[DFT (LDA)] monoclinic InGaAl4N4P2 (#8) (remark: doubtful: it includes the strain energy of another functional's geometry): energy of mixing from InAl2N2P and GaAl2N2P in the P3m1 structure = -1.847 meV/atom